Calculated properties

Compound & Symmetry & System & Functional & Remark & Result \\
\hline
substrate-free Hf$_{0.5}$Zr$_{0.5}$O$_{2}$ film with a thickness of 6 cation layers, cut parallel to the (100) plane of the polar Pca21 crystal & - & polar axis c, Hf and Zr in alternate planes, 1×2 cell, bare, doped with 1 La for Hf and 1 F for O per 51 Å² cell, dopants in the middle layers & PBEsol on r2SCAN+rVV10 geometries & not checked against measurements; its sign can depend on which middle layer the dopants took & doping-induced change in the work function difference between faces (initially higher vacuum-level face minus initially lower) -0.31 eV \\
amorphous 3:2:1 indium-gallium-zinc oxide & - & Ga atom (with a share of the trapped electrons; neighbours O at 1.88, 1.91 and 1.93 Å; nearest metal In at 2.96 Å; 1.59 Å from the defect) at an O vacancy (charge 0; the missing O was bonded to 3 In and 1 Ga; nearest metals Ga at 1.6 Å, In at 2.0 Å, In at 2.6 Å, In at 2.6 Å and In at 3.6 Å) & LAK ΔSCF on r2SCAN geometries & not checked against measurements; a learned potential made the glass & Ga 2p BE shift vs. mean Ga BE of the defect-free film -0.80 eV \\
product complex for the gas-phase protonolysis reaction TaH$_{3}$Cl$_{2}$ + H$_{2}$ → TaH$_{4}$Cl + HCl & - & multiplicity: singlet & ωB97X-D3(BJ) & - & S − S(separated reactants) at 298 K and 1 bar -99.2 J/(mol K); q$_{Hirshfeld}$ (first reactant fragment) -0.01 e \\
Cr_W in free-standing monolayer 2H-WTe$_{2}$ & - & - & r2SCAN+rVV10 & not checked against measurements & neutral formation energy with elemental references body-centred cubic chromium and tungsten 0.05 eV \\
amorphous WO3 & - & reaction W-O + NH3 → W-NH2 + H-O of one molecule with one W-O bond, lowest found in a search over such bonds & rev-vdW-DF2 on r2SCAN+rVV10 geometries & barely checked against measurements; a learned potential made the glass; its cells are open ones, with large voids; probably about 0.2 eV too low, to judge by coupled cluster on molecules; the search is unsure in glasses with a metal & energy of the transition state with respect to the separated reactants (free molecule and glass) -0.59 eV \\
α-aluminum(III) oxide & - & Cl$_\text{O}$-Cl$_\text{O}$ associate, lowest formation energy configuration for each q & DD-r2SCAN & not checked against measurements & (2+/0) thermodynamic transition level above the valence band edge 8.49 eV; pressure coefficient of ε(+2/0) − E$_{V}$ 21 meV/GPa; pressure derivative of the (+2/0) level depth below the conduction-band minimum 29 meV/GPa \\
amorphous 1:1:2 indium-gallium-zinc oxide & - & O atom (bonded to 1 In and 3 Zn; 2.56 Å from the defect) at an O vacancy with one H 2.1 Å away (charge -1; as H on metal; the missing O was bonded to 1 Ga and 3 Zn; the metals nearest to the vacant site are Ga at 1.5 Å, Zn at 1.7 Å, Zn at 1.8 Å, Zn at 2.0 Å and Zn at 3.3 Å) & DFT (r2SCAN) & not checked against measurements; a learned potential made the glass; it may ionize in a larger cell; metals trap two of the electrons, and in HSE06 such forms are almost never as stable as charge +1; without the cell's charged background, about 0.2 eV higher per unit of positive charge; with the core hole its sign may differ & initial-state chemical shift of the O 1s binding energy from its mean in the defect-free film -0.50 eV; defect-induced initial-state shift in the O 1s binding energy of the same atom -0.22 eV \\
transition state 1 for breaking the Zr–O bond of the ZrO$_{2}$ model cluster ZrF$_{3}$–OZr(OH)$_{3}$ by H$_{2}$O$_{2}$ in aqueous solution, with the O–O bond of H$_{2}$O$_{2}$ staying intact & - & 3 further explicit waters, etchant at 1 mol/L, a path on which the metal first binds the new group; at this point: Zr-O forms & B3LYP-D4/C-PCM & - & magnitude of the imaginary wavenumber 109 cm-1; entering group–reaction centre–leaving group angle 70 ° \\
an adlayer of atomic N on Ir(100) & - & 1.19 nm² cell & harmonic free energies on RPBE//rev-vdW-DF2 & rough, and ignores reactions & equilibrium surface coverage at 200 °C under 10 Pa of N$_{2}$ 0.0 per nm²; equilibrium surface coverage at 300 °C under 10 Pa of N$_{2}$ 0.0 per nm²; equilibrium surface coverage at 400 °C under 10 Pa of N$_{2}$ 0.0 per nm² \\
InMe3 adsorbed on GaAs(100)-(2×2), ending in As dimers with one H each & - & not dissociated, surface concentration 0.78E14 cm-2 & HSE06-D3//r2SCAN+rVV10 & not checked against measurements; at best metastable, as a reacted form is lower in r2SCAN+rVV10 & adsorption energy E$_{ads}$ (negative = exothermic) -1.06 eV \\
the reaction HCOOH* → CHOH* + O* on Ru(10-15) precovered with 8.9 O per nm² & - & 1.35 nm² cell & rev-vdW-DF2 & this method missed its lab check on clean surfaces' barriers; the barrier may be too high, as the path starts above the reactants' lowest state; the layer rearranges into a higher form than its reference, and a lower one may exist; the search may have missed a lower arrangement of the layer & activation energy from the adsorbed reactant 1.57 eV; transition-state energy relative to the gas-phase reactant 0.60 eV; E$_{TS}$(covered) − E$_{TS}$(clean), both relative to the gas phase 1.15 eV \\
amorphous Ga-Zn oxide (Ga:Zn = 2:1) & - & Ga atom (bonded to 5 O; 3.57 Å from the defect) at an O vacancy (charge +2; the missing O was bonded to 2 Ga and 1 Zn; nearest metals Zn at 1.9 Å, Ga at 1.9 Å, Ga at 3.0 Å, Zn at 3.3 Å and Ga at 3.5 Å) & DFT (r2SCAN) & not checked against measurements; a learned potential made the glass; without the cell's charged background, about 0.2 eV higher per unit of positive charge; with the core hole its sign may differ & initial-state chemical shift of the Ga 1s binding energy from its mean in the defect-free film 0.31 eV; defect-induced initial-state shift in the Ga 1s binding energy of the same atom 0.51 eV \\
Na/In co-doped rocksalt ZnO with 4.17% Na and 4.17% In on the cation sites & - & unstressed, disorder represented by a single Zn$_{44}$Na$_{2}$In$_{2}$O$_{48}$ quasirandom cell & DFT (LDA) & not checked against measurements & lattice parameter a 4.239 angstrom \\
ruthenium monoaluminide (RuAl) & No. 221 & Hf randomly substituted for Al, defect-to-lattice-site ratio 2.8:100, corresponding to 6% of the aluminum positions & DFT (PBEsol) & - & r.m.s. atomic displacement √⟨u²⟩ relative to the lattice sites 0.04 angstrom; max. principal strain vs. ideal crystal of equal volume, any cell, ±2 % points 0.2 % \\
amorphous 1:4:1 indium-gallium-zinc oxide & - & O atom (bonded to 2 Ga and 1 Zn; 2.99 Å from the defect) at an O vacancy holding one H (charge -1; as H on metal; the missing O was bonded to 1 In, 2 Ga and 1 Zn; nearest metals Ga at 1.7 Å, Zn at 2.1 Å, In at 2.3 Å, Ga at 2.6 Å and Ga at 3.4 Å) & DFT (r2SCAN) & such values missed their lab check; a learned potential made the glass; metals trap two of the electrons, and in HSE06 such forms are almost never as stable as charge +1; includes a lasting rearrangement of the glass; the sign means little, as η is near 1 & ¹⁷O QCC (C_Q) -3.17 MHz; asymmetry η$_{Q}$ of the quadrupole coupling tensor 0.93 \\
amorphous 2:3:1 indium-gallium-zinc oxide & - & In atom (bonded to 5 O; 3.66 Å from the defect) at an O vacancy holding one H (charge +1; as H on metal; the missing O was bonded to 2 In and 2 Ga; nearest metals Ga at 1.9 Å, Ga at 2.4 Å, In at 2.4 Å, In at 2.8 Å and In at 3.4 Å) & HSE06 on r2SCAN geometries & such values missed their lab check, which had only other elements; a learned potential made the glass & QCC C_Q for In-115 206 MHz \\
sinoite (disilicon dinitride oxide) & - & P$_\text{Si}$-C$_\text{N}$ associate, charge +1, spin 1/2, about C1 symmetry, nucleus: N with 3 Si at 1.71 to 1.74 Å, 2.84 Å from the atom with the most spin & r2SCAN on HSE06 geometries & - & C$_{Q}$(¹⁴N) -2.03 MHz; site spin magnetisation (Voronoi-cell integration) 0.035 electrons \\
BH$_{2}$F(ads) on Rh(100) & - & - & optB88-vdW//rev-vdW-DF2 & the same calculation in rev-vdW-DF2 missed its lab check on binding energies; some starts fell apart, so it may be short-lived & harmonic free energy of adsorption at 10 Pa and 200 °C 0.78 eV; harmonic free energy of adsorption at 10 Pa and 300 °C 0.95 eV; harmonic free energy of adsorption at 10 Pa and 400 °C 1.12 eV \\
Mo(CO)2 on N/Mo(321) at an N precoverage of 10.8 atoms/nm² & - & 1.11 nm² of surface per periodic cell & RPBE//rev-vdW-DF2 & the same calculation in rev-vdW-DF2 missed its lab check on clean surfaces; the surface itself rearranges; the layer rearranges into a higher form than its reference, and a lower one may exist; the layer has a lower arrangement that the search missed; the search may have missed a lower arrangement of the layer; the clean surface was searched harder than the layer & shift in adsorption energy vs. the clean surface (positive if weaker) 0.73 eV \\
(101) face of alpha-cristobalite (SiO$_{2}$) bearing 4.9 silicon-bonded CH$_{3}$ groups per square nanometer & - & surface Si atom (bonded to 3 O, and to O of the adsorbate; 2.3 Å below the adsorbate-free surface's top heavy atom) beside reacted RuO4 (turned into CH3O4Ru (with CH3 from the slab, on Si)), surface concentration Γ = 0.61 nm⁻² & r2SCAN+rVV10 & other products may be lower & minimum Si–O bond length 1.60 angstrom; largest bond length d(Si–O) 1.62 angstrom; Si–O(ads) bond length 1.64 angstrom \\
rhombohedral lanthanum aluminium oxide & - & V$_\text{La}$-F$_\text{O}$ associate, charge state -2 & DFT (r2SCAN) & - & Al Bader charge (mean of 2 atoms, 2.4 Å from defect centre) 2.52 e; O Bader charge (mean of 4 atoms, 2.5 Å from defect centre) -1.55 e; O Bader charge (mean of 2 atoms, 3.0 Å from defect centre) -1.55 e; La Bader charge (mean of 2 atoms, 3.0 Å from defect centre) 2.16 e; O Bader charge (mean of 8 atoms, 3.5 Å from defect centre) -1.56 e \\
initially bare tetragonal SrTiO3(001), SrO-ended, after replacing 0.8 O per nm² by S & - & reaction O(surface) + H2S(g) → S(surface) + H2O(g), 1.21 nm² cell & HSE06//r2SCAN+rVV10 & not checked against measurements & integral reaction energy at this coverage, averaged from zero coverage -1.47 eV \\
amorphous Si$_{3}$N$_{4}$ with NH$_{2}$ and NH surface densities of 4.3 and 4.3 nm⁻² & - & etch step (*N)2SiF2 + HF(g) + HF(g) → (*N)SiF3 + *NH + HF(g) (HF breaking the Si-N back bond, with a second HF as the proton's relay; once the site has reacted with 1 HF), cleavage of the 1.73 Å bond of the Si initially coordinated by F at 1.59 and 1.61 Å and N at 1.73 and 1.75 Å, cell area 1.16 nm² & RPBE//r2SCAN+rVV10 & not checked against measurements; a better way to the gas may need less; its edge-sharing tetrahedra may be unusually reactive; one patch of a glass that a learned potential made; one site of one small amorphous model; the surface is metastable, as it has a lower form & energy required to desorb the volatile reaction product 0.46 eV \\
gas-phase silylation reaction MoOCl$_{3}$ + Si$_{2}$Cl$_{6}$ → MoO(SiCl$_{3}$)Cl$_{2}$ + SiCl$_{4}$ & - & - & CCSD(T)//ωB97X-D3(BJ) & not checked against measurements & Δ$_{r}$H(298 K) -36.3 kJ mol⁻¹ \\